Q: What does GGA-PBE give for cubic NiCoSi in No. 216?
A: The volume per atom is 12.9 Å^3/atom.

Task: estimate the PET-OMat-S (machine-learned potential) result for PtPd3Ni2Si3 in Amm2 (+1% uniaxial strain along [100]).
Answer: strain energy per atom 0.255 meV/atom and axial stress under uniaxial loading (tensile positive) 0.646 GPa

Q: What does CHGNet 0.3.0 (machine-learned potential) give for infinite-layer SrCuO2 in P4/mmm?
A: The elastic stiffness constant C44 is 40.58 GPa, the Poisson's ratio (Hill) is 0.286, the longitudinal sound velocity vl (polycrystalline) is 5.587 km s⁻¹, the transverse wave speed cT in a polycrystalline solid is 3.057 km s⁻¹ and the ΘD (elastic) is 425.5 K.

Q: What does GGA-PBEsol give for rhombohedral AlInMgO₄ in No. 160 (at a pressure of 6 GPa)?
A: The lattice parameter along the a axis is 3.249 Å, the lattice parameter c is 24.89 Å, the density is 5.038 g cm⁻³, the mean nearest-neighbour distance is 1.922 Å, the minimum first-shell distance around Mg is 1.937 Å and the maximum first-shell bond length around magnesium is 1.956 Å.